Simulation summary

crystal & space group & case & method & remark & result \\
\hline
monoclinic Sn2NbTe4Se2 & C2/m, no. 12 & - & r2SCAN meta-GGA & - & N(E) within ~0.4 eV of EF 0.401 states/eV per atom \\
orthorhombic IrScY (001) & Pnma, no. 62 & 8.6 Å film & r2SCAN meta-GGA & - & average nearest-neighbour interatomic distance 2.675 Å; height difference between the highest and lowest nuclei in the film 7.297 Å; closest atom–atom distance 2.618 Å \\
Nb2SC MAX phase & P63/mmc, no. 194 & - & r2SCAN meta-GGA & - & E_form -0.98 eV/atom \\
tetragonal Al3CuNiCo (110) & P4mm, no. 99 & 8.1 Å film & DFT-LDA & - & net magnetization 0.00 μB per atom \\
orthorhombic Al3Pt5 & Pbam, no. 55 & Co incorporated on the Pt sublattice (next to 5 Al and 7 Pt), 1 in 20 & mTASK & - & N(E) within ~0.4 eV of EF 0.258 states/eV per atom \\
Sr2Au2PAs & P-6m2 & (11-20) surface, 4.4 Å film & sX-LDA & - & theoretical band gap 1.04 eV \\
hexagonal MoZr2B6 (10-10) & P6/mmm, no. 191 & 4.6 Å film & r2SCAN meta-GGA & - & average nearest-neighbour interatomic distance 1.949 Å; height difference between the highest and lowest nuclei in the film 3.123 Å; closest atom–atom distance 1.642 Å \\
monoclinic Ga3In5Te4Se4 & Cm, no. 8 & two-dimensional crystal, 2 layers & r²SCAN+D3(BJ)-ATM & doubtful & EA 4.25 eV \\
Sn3Ni2 & - & (0001) slab, about 12 Å thick, with Ge for the outermost Sn & DFT (PBEsol) & - & WF 4.62 eV \\
monoclinic Ga4TeSeS2 & Pm, no. 6 & two-dimensional crystal, 1 layer & r²SCAN+D3(BJ)-ATM & - & theoretical band gap 1.93 eV \\
monoclinic ZnCd2MgO4 (010) & C2/m, no. 12 & 4.7 Å film & r2SCAN meta-GGA & - & E_surf 1.73 J m-2 \\
HfMgAs2 & - & (11-20) slab, about 8 Å thick (on the ordered crystal's own axes), with P for the outermost As & HSE06 hybrid DFT & - & EA 3.93 eV \\